r²SCAN gives monoclinic Cs3 O7 Rb1 V2 (space group C2/m) a formation energy of -2.5 eV atom⁻¹.
r2SCAN+rVV10 gives triclinic C₂₀H₂₀N₄ (space group P1̄) a formation energy of 0.0 eV atom⁻¹.
r²SCAN predicts that triclinic Al1 S6 Ti3 (space group P1̄) has a formation energy of -1.5 eV atom⁻¹.
r2SCAN+U predicts that monoclinic Na₂Mn(SO₄)₂·4H₂O (space group P2₁/c) has a formation energy of -1.6 eV atom⁻¹.
r²SCAN gives orthorhombic In1 Mn1 S5 Sr2 (space group Cmc2₁) a formation energy of -1.5 eV atom⁻¹.
r²SCAN gives tetragonal Ag2 La4 N1 (space group I4/mmm) a formation energy of -0.6 eV atom⁻¹.
r²SCAN gives orthorhombic bismuth vanadium tetraoxide (space group Pnna) a formation energy of -2.1 eV atom⁻¹.
r²SCAN gives orthorhombic Ba8 Ga2 Mg1 (space group Imm2) a formation energy of -0.2 eV atom⁻¹.
r²SCAN gives K6Si2O7 (space group P21/c) a formation energy of -2.4 eV atom⁻¹.
r2SCAN+U predicts that trigonal F6 K1 Rb1 U1 (space group P3̄1c) has a formation energy of -3.6 eV atom⁻¹.
r2SCAN+U predicts that rhombohedral Cu2 Mn1 O6 Te1 (space group R3) has a formation energy of -1.2 eV atom⁻¹.
r²SCAN predicts that K2Sr2NpO6 (space group C2/m) has a formation energy of -2.8 eV atom⁻¹.